DFT results

Calculations on the gas-phase protolysis MoCl5 + HBr → MoBrCl4 + HCl with ωB97M-V//ωB97X-D3(BJ) yield a κ_Eck at 100 °C for the highest-lying TS of 1.2, a κ_Eck at 200 °C for the highest-lying TS of 1.1, a κ_Eck at 300 °C for the highest-lying TS of 1.1 and a κ_Eck at 400 °C for the highest-lying TS of 1.1.
With ωB97M-V//ωB97X-D3(BJ), we obtain for the gas-phase addition Mo((CH3)3CN)2Cl2 + HCl → Mo((CH3)3CNH)((CH3)3CN)Cl3 a κ_Eck at 100 °C for the highest-lying TS of 2.2, a κ_Eck at 200 °C for the highest-lying TS of 1.6, a κ_Eck at 300 °C for the highest-lying TS of 1.4 and a κ_Eck at 400 °C for the highest-lying TS of 1.3.
With ωB97M-V//ωB97X-D3(BJ), we obtain for the gas-phase protolysis WH(NH2)Cp2 + NH3 → W(NH2)2Cp2 + H2 a κ_Eck at 100 °C for the highest-lying TS of 3.3, a κ_Eck at 200 °C for the highest-lying TS of 2, a κ_Eck at 300 °C for the highest-lying TS of 1.6 and a κ_Eck at 400 °C for the highest-lying TS of 1.4.
With ωB97M-V//ωB97X-D3(BJ), we obtain for the gas-phase conversion of Sn(CH3)3I to Sn(CH3)2I2 via protonolysis by HI with release of CH4 a κ_Eck at 100 °C for the highest-lying TS of 2.7, a κ_Eck at 200 °C for the highest-lying TS of 1.8, a κ_Eck at 300 °C for the highest-lying TS of 1.5 and a κ_Eck at 400 °C for the highest-lying TS of 1.3.
With ωB97M-V//ωB97X-D3(BJ), we obtain for the gas-phase conversion of Ta(OH)3I2 to Ta(OH)4I via protonolysis by H2O with release of HI a κ_Eck at 100 °C for the highest-lying TS of 1, a κ_Eck at 200 °C for the highest-lying TS of 1, a κ_Eck at 300 °C for the highest-lying TS of 1 and a κ_Eck at 400 °C for the highest-lying TS of 1.
With ωB97M-V//ωB97X-D3(BJ), we obtain for the metathesis reaction RuOF4 + SiH2Cl2 → RuH(O)F3 + SiHCl2F in the gas phase a κ_Eck at 100 °C for the highest-lying TS of 1, a κ_Eck at 200 °C for the highest-lying TS of 1, a κ_Eck at 300 °C for the highest-lying TS of 1 and a κ_Eck at 400 °C for the highest-lying TS of 1.
With ωB97M-V//ωB97X-D3(BJ), we obtain for the formation of RuH(SH)(CO)4 from Ru(CO)4 and H2S by gas-phase oxidative addition a κ_Eck at 100 °C for the highest-lying TS of 1, a κ_Eck at 200 °C for the highest-lying TS of 1, a κ_Eck at 300 °C for the highest-lying TS of 1 and a κ_Eck at 400 °C for the highest-lying TS of 1.
Calculations on the gas-phase oxygen atom transfer reaction IrH(PF3)3 + N2O → IrH(O)(PF3)3 + N2 with ωB97M-V//ωB97X-D3(BJ) yield an Eckart transmission coefficient at 100 °C for the highest-energy transition state of the singlet path of 1.7, an Eckart transmission coefficient at 200 °C for the highest-energy transition state of the singlet path of 1.4, an Eckart transmission coefficient at 300 °C for the highest-energy transition state of the singlet path of 1.2 and an Eckart transmission coefficient at 400 °C for the highest-energy transition state of the singlet path of 1.2.
With ωB97M-V//ωB97X-D3(BJ), we obtain for the gas-phase protolysis W((CH3)3CN)2(N(CH3)2)2 + CH3OH → W((CH3)3CN)2(N(CH3)2)(CH3O) + HN(CH3)2 a κ_Eck at 100 °C for the highest-lying TS of 1.2, a κ_Eck at 200 °C for the highest-lying TS of 1.1, a κ_Eck at 300 °C for the highest-lying TS of 1.1 and a κ_Eck at 400 °C for the highest-lying TS of 1.1.
Calculations on the gas-phase conversion of RuF5 to RuBrF4 via protonolysis by HBr with release of HF with ωB97M-V//ωB97X-D3(BJ) yield a κ_Eck at 100 °C for the highest-lying TS of 1, a κ_Eck at 200 °C for the highest-lying TS of 1, a κ_Eck at 300 °C for the highest-lying TS of 1 and a κ_Eck at 400 °C for the highest-lying TS of 1.
With ωB97M-V//ωB97X-D3(BJ), we obtain for the gas-phase protolysis Co(EtCp)2 + HCOOH → Co(EtCp)(HCOO) + EtCpH (EtCpH: 1-ethylcyclopentadiene) an Eckart tunnelling correction factor at the highest transition state, 100 °C, quartet path of 3, an Eckart tunnelling correction factor at the highest transition state, 200 °C, quartet path of 1.9, an Eckart tunnelling correction factor at the highest transition state, 300 °C, quartet path of 1.6 and an Eckart tunnelling correction factor at the highest transition state, 400 °C, quartet path of 1.4.
Calculations on the metathesis reaction SiH3Br + AlH3 → SiH4 + AlH2Br in the gas phase with ωB97M-V//ωB97X-D3(BJ) yield a κ_Eck at 100 °C for the highest-lying TS of 1, a κ_Eck at 200 °C for the highest-lying TS of 1, a κ_Eck at 300 °C for the highest-lying TS of 1 and a κ_Eck at 400 °C for the highest-lying TS of 1.